Computed values

According to GFN1-xTB (tight binding), ordered Sn0.75Ge0.25 [P-4m2] has a ΔH_mix from the Fd-3m end members Ge and Sn of -182.0 meV per atom.